{"compound": "cubic BN (F-43m) containing 1.3×10²¹ cm⁻³ substitutional Sn on B sites (1.56% site fraction)", "system": "periodic array of neutral dopants, at the undoped r2SCAN lattice, no spin-orbit coupling", "method": "r²SCAN", "remark": "the same calculation in HSE06 missed its lab check", "EF − EV [eV]": 5.356, "optical effective mass of the conduction electrons [m₀]": 0.439, "bare free-carrier plasmon energy [eV]": 2.04}